First-principles data

Within ωB97M-V//ωB97X-D3(BJ), the gas-phase reaction RhH(PF3)4⁻ → Rh(PF3)4⁻ + H (remark: not checked against measurements) is found to have a dissociation energy at 0 K of 0.37 eV.

Within RPBE at r2SCAN's lattice, interstitial C in 4H-SiC (P63mc) (4H polytype, charge +2, Cs symmetry, local vibrational mode: the 2nd highest of 2, an asymmetric Si-C-Si stretch, in a phonon gap) (remark: its lab check passed, but had no case like this) is found to have a harmonic wavenumber of 701 cm-1.

A Sr atom occupying an Al lattice site in α-Al2O3 was studied in r2SCAN with HSE06 band edges + a polaron self-interaction correction (remark: the host's gap may be too narrow; this method missed its lab check), where its transition level above valence band (0/-1) equals 2.16 eV and its transition level below conduction band (0/-1) equals 5.95 eV.

the reaction Si2H6* → 2 SiH3* on Mo/Si-terminated tetragonal MoSi2(110) was studied in RPBE//rev-vdW-DF2 (remark: it probably has a faster way to split), where its energy of the transition state relative to the gas-phase reactant equals -0.72 eV.

An H atom (neighbours Zn at 1.73 Å (which has 4 O); nearest O at 2.21 and 2.54 Å) at interstitial H (charge 0; as H on metal; nearest metals Zn at 1.7 Å, In at 2.7 Å, In at 2.7 Å, In at 2.8 Å and In at 3.0 Å) in In-Ga-Zn oxide (amorphous, 4:1:1 metal atomic ratio) was studied in r²SCAN (remark: a learned potential made the glass; this form is never the stable one in HSE06), where its net s spin on the atom (in its PAW sphere) equals 0.219 electrons.

the reaction CCCCC* → CCCC* + C* on Si-terminated TaSi2(10-12) was studied in r2SCAN+rVV10//rev-vdW-DF2 (remark: not checked against measurements; the surface itself rearranges), where its reaction energy (each species adsorbed separately) equals -0.51 eV.

Within ωB97M-V//ωB97X-D3(BJ), gaseous W(OMe)2⁻ (anion of: dimethoxotungsten) (remark: the ion is at best metastable) is found to have a ground-state spin multiplicity of 4.

The etch step *AgCl + *Cl → AgCl2(g) (the Ag is an adatom, and takes Cl from the terrace) on Ag(111) + 3.5 Cl nm⁻² (terrace) (simulation cell with a 1.15 nm² cross-section parallel to the surface) was studied in rev-vdW-DF2//r2SCAN+rVV10 (remark: not checked against measurements), where its reaction energy (to the adsorbed product in its lowest form found) equals -0.33 eV.

An interstitial H atom paired with a Sn vacancy in rutile SnO2 (charge -2, spin 1/2, about C1 symmetry, nucleus: Sn with 6 O at 1.95 to 2.09 Å, 4.74 Å from the atom with the most spin) was studied in DD-PBE0 on HSE06 geometries (remark: the isotropic part lacks core polarization), where its isotropic ¹¹⁹Sn hyperfine coupling a equals 11.8 MHz and its axial ¹¹⁹Sn hyperfine coupling b (A∥ = a + 2b) equals -0.93 MHz.

The band of the antisymmetric C-H stretch of CH3 bonded to C (2 modes per cell) at the reacting site before the step Et* + H* → C2H6 (earlier: C2H6 dissociates at a bond to H) on clean Ru(0001) (cell covering 1.0 square nanometres) was studied in rev-vdW-DF2 (remark: such values missed their lab check in r2SCAN+rVV10), where its harmonic wavenumber (intensity-weighted mean) equals 2990 cm-1.

Within HISS + one-dimensional multiphonon theory with HSE06 coupling, an interstitial N atom in monoclinic HfO2 (P21/c) (net spin moment: 0 μB for charge +1, 1 μB for charge 0, metastable defect configuration for charge 0) (remark: depends on the cell's size; the carrier changes its orbital on the way; from an extrapolated curve; near or past the s-wave limit, so it only shows fast capture; such values missed their lab check badly, and real capture can be far faster) is found to have a direct multiphonon capture cross-section at 300 K (electron capture at charge +1) of 3.2e-14 cm².

Within LAK on r2SCAN geometries, an O atom (bonded to 2 In and 1 Zn; to 3 In and 1 Zn without the defect; 3.14 Å from the defect) at interstitial H (charge -1; as H on metal; nearest metals Zn at 1.6 Å, In at 2.1 Å, Zn at 2.5 Å, Ga at 2.5 Å and Zn at 3.2 Å) in In-Ga-Zn oxide (amorphous, 2:1:2 metal atomic ratio) (remark: such values missed their lab check; a learned potential made the glass; usually not the lowest form at this charge; includes a lasting rearrangement of the glass) is found to have a quadrupole coupling C_Q of ¹⁷O of 4.02 MHz.